DFT results

Task: estimate the LAK on r2SCAN geometries result for an O atom (bonded to 2 In and 2 Zn; 2.64 Å from the defect) at interstitial H (charge -1; as H on metal; nearest metals Zn at 1.6 Å, Zn at 1.7 Å, In at 2.9 Å, In at 2.9 Å and Zn at 3.0 Å) in amorphous phase of In-Ga-Zn-O with 1:1:4 cation stoichiometry (remark: such values missed their lab check; a learned potential made the glass; usually not the lowest form at this charge).
Answer: quadrupole coupling C_Q of ¹⁷O -1.66 MHz

Task: estimate the DFT-HSE06 result for a C vacancy near the nitrided SiO$_2$/4H-SiC interfaces on both polar faces (1.3 Å into the 4H-SiC from interface 1, the Si face, (0001), of 4H-SiC against nitrided SiO2, at a site bonded to 4 Si) (remark: one site in one model; this method missed its lab check).
Answer: effective correlation energy U (charge -1) 0.32 eV